Task: estimate the HSE06 on r²SCAN geometries result for an In atom (neighbours O at 2.09, 2.13, 2.20 and 2.36 Å; H at 2.02 Å; nearest metal Ga at 3.01 Å; 1.76 Å from the defect) with the most spin in its sphere at an O vacancy holding one H (charge 0; as H on metal; the missing O was bonded to 3 In; nearest metals In at 1.8 Å, In at 2.0 Å, In at 2.2 Å, Zn at 3.1 Å and Zn at 3.3 Å) in low-density a-InGaZnO₄ (ρ = 4.75 g/cm³) (remark: not checked against measurements; a learned potential made the glass; it may ionize in a larger cell; this method's Ga and In couplings were 30 to 70% too small in two measured radicals; the isotropic part lacks core polarization; this form is never the stable one in HSE06).
Answer: isotropic ¹¹⁵In hyperfine coupling 2758 MHz, principal ¹¹⁵In hyperfine value (smallest in size) 2692 MHz, principal ¹¹⁵In hyperfine value (middle in size) 2694 MHz and principal ¹¹⁵In hyperfine value (largest in size) 2887 MHz

Q: What does r2SCAN give for an In atom (neighbours O at 2.14, 2.14, 2.20, 2.22 and 2.31 Å; nearest metal Zn at 3.06 Å; 2.12 Å from the defect) at an O vacancy with one H 4.3 Å away (charge 0; as H on metal; the missing O was bonded to 3 Ga; the metals nearest to the vacant site are Ga at 1.7 Å, Zn at 2.0 Å, In at 2.1 Å, Ga at 3.1 Å and Zn at 3.4 Å) in amorphous In-Ga-Zn-O (In:Ga:Zn = 1:4:1) (remark: not checked against measurements; a learned potential made the glass; this method's Ga and In couplings were 30 to 70% too small in two measured radicals; the isotropic part lacks core polarization; this form is never the stable one in HSE06)?
A: The isotropic ¹¹⁵In hyperfine coupling is 902 MHz, the principal ¹¹⁵In hyperfine value (smallest in size) is 863 MHz, the principal ¹¹⁵In hyperfine value (middle in size) is 865 MHz and the principal ¹¹⁵In hyperfine value (largest in size) is 978 MHz.

Q: What does HSE06 on r²SCAN geometries give for an In atom (neighbours O at 2.03, 2.16, 2.17, 2.18, 2.25 and 2.36 Å; nearest metal In at 3.15 Å; 5.31 Å from the defect) at an O vacancy with one H 4.0 Å away (charge 0; as H on metal; the missing O was bonded to 4 Zn; the metals nearest to the vacant site are Zn at 1.7 Å, Zn at 1.9 Å, Zn at 2.0 Å, In at 2.5 Å and Zn at 3.2 Å) in amorphous In-Ga-Zn-O (In:Ga:Zn = 5:1:6) (remark: not checked against measurements; a learned potential made the glass; it may ionize in a larger cell; this method's Ga and In couplings were 30 to 70% too small in two measured radicals; the isotropic part lacks core polarization; this form is never the stable one in HSE06)?
A: The isotropic ¹¹⁵In hyperfine coupling is 88.0 MHz, the principal ¹¹⁵In hyperfine value (smallest in size) is 86.0 MHz, the principal ¹¹⁵In hyperfine value (middle in size) is 86.0 MHz and the principal ¹¹⁵In hyperfine value (largest in size) is 93.0 MHz.